| compound | symmetry | case | theory | remark | result |
|---|---|---|---|---|---|
| wurtzite GaN | P63mc | As on Ga's site, net spin 1 μB at charge +1 and 0 μB at charge 0 | DD-r2SCAN | one charge is never the lowest (negative U) | ΔQ (+1/0) 3.29 amu^½ Å; max. atomic displacement, +1/0 0.57 Å |
| sapphire (aluminum(III) oxide) | - | osmium substitutional on aluminum, spin magnetic moments of 1 and 0 μB in charge states 0 and -1, respectively | DD-r2SCAN | - | ΔQ (0/-1) 1.23 amu^½ Å; max. atomic displacement, 0/-1 0.08 Å |
| 4H-SiC | P63mc | Tc on Si's site, on the hexagonal site of Si, net spin 1 μB at charge 0 and 0 μB at charge -1 | DD-r2SCAN | - | ΔQ (0/-1) 0.62 amu^½ Å; max. atomic displacement, 0/-1 0.06 Å |
| germanium | - | titanium at a substitutional site, spin magnetic moments of 0 and 1 μB in charge states 0 and -1, respectively | DFT-r2SCAN | - | ΔQ (0/-1) 0.95 amu^½ Å; max. atomic displacement, 0/-1 0.02 Å |
| beta-trisilicon tetranitride | - | carbon substitutional on silicon paired with the hydrogen interstitial, overall spin moment 1 μB when the defect charge is -2, 0 μB when it is -3, metastable arrangement when it is -3 | HISS | it has rearranged away from the named sites; one charge is never the lowest (negative U) | ΔQ (-2/-3) 2.23 amu^½ Å; max. atomic displacement, -2/-3 0.33 Å |
| elemental silicon | - | tantalum interstitial, spin magnetic moments of 2 and 1 μB in charge states +1 and 0, respectively | HISS | the spin is unsure | ΔQ (+1/0) 1.12 amu^½ Å; max. atomic displacement, +1/0 0.08 Å |
| m-hafnium(IV) oxide | - | hydrogen interstitial paired with the hydrogen interstitial, overall spin moment 1 μB when the defect charge is -1, 0 μB when it is -2, metastable arrangement when it is -2 | HISS | one charge is never the lowest (negative U); the pair isn't bound at some charges | ΔQ (-1/-2) 4.67 amu^½ Å; max. atomic displacement, -1/-2 0.94 Å |
| alpha-quartz silicon(IV) oxide | P3<sub>2</sub>21 | cadmium substitutional on silicon, spin magnetic moments of 1 and 0 μB in charge states +1 and 0, respectively | DFT-HSE06 | it has rearranged away from the named sites; the same atoms are lower as another defect | ΔQ (+1/0) 4.78 amu^½ Å; max. atomic displacement, +1/0 0.39 Å |
| O vacancy near the interface of amorphous HfO<sub>2</sub> on one-layer WS<sub>2</sub> | - | d = 4.2 Å from interface 1 into a-HfO<sub>2</sub>, local coordination 3 × Hf | HSE06+D3(BJ) | one site in one model; one charge is only metastable; a lower structure may be missing; this method missed its lab check; includes rebonding | ΔQ (+2/0) 13.9 amu^½ Å |
| monoclinic indium gallium zinc oxide | P2/m | vacant gallium site, cation-ordered cell, M = 1 μB at charge 0, M = 0 μB at charge -1 | HISS | one charge is never the lowest (negative U); the same atoms are lower as another defect | ΔQ (0/-1) 3.42 amu^½ Å; max. atomic displacement, 0/-1 0.26 Å |
| near-interfacial oxygen vacancy in the HfO<sub>2</sub>/Si(001) system | - | depth 4.2 Å in a-HfO<sub>2</sub> from interface 2, the lower face of Si(001), with 3 Hf nearest neighbours | DFT-HSE06 | one site in one model; one charge is only metastable; the defect moves or rebonds away from this site; not converged with the cell's size; a lower structure may be missing; this method missed its lab check; includes rebonding | ΔQ (+2/0) 16.0 amu^½ Å |
| zinc monoxide | - | vacant oxygen site paired with a vacant oxygen site, spin magnetic moments of 1 and 0 μB in charge states +1 and 0, respectively | HISS | one charge is never the lowest (negative U); the pair isn't bound at some charges | ΔQ (+1/0) 5.37 amu^½ Å; max. atomic displacement, +1/0 0.32 Å |
| an O vacancy near the interface of amorphous HfO2 on amorphous InGaZnO4 | - | 2.8 Å into the amorphous InGaZnO4 from interface 2, at a site bonded to 1 Ga + 2 In + 1 Zn | DFT-HSE06 | one site in one model; one charge is only metastable; the glass itself may hold the carrier; the defect moves or rebonds away from this site; not converged with the cell's size; a lower structure may be missing; this method missed its lab check; includes rebonding | ΔQ (+2/0) 15.3 amu^½ Å |
| aluminium nitride | - | vacant aluminum site, spin magnetic moments of 2 and 3 μB in charge states +1 and 0, respectively | HISS | may be a broken-symmetry spin state | ΔQ (+1/0) 1.08 amu^½ Å; max. atomic displacement, +1/0 0.10 Å |